Calculated properties

At the ωB97M-V/SMD//B3LYP-D4 level, the first intermediate in the aqueous cleavage of the Si-B bond of SiF3-BH3⁻ (a cluster model of boron-doped silicon) by OH⁻ (3 further explicit waters, etchant at 1 mol/L, associative path; at this point: adduct) (remark: continuum solvation is poor at so high a charge) shows a Si-B Wiberg bond order (bond to the leaving group) of 0.94, an IAO atomic charge at the Si centre of 1.69 e, a leaving-boron IAO charge of -0.87 e and a Wiberg bond index (WBI) for the new Si-O bond of 0.65.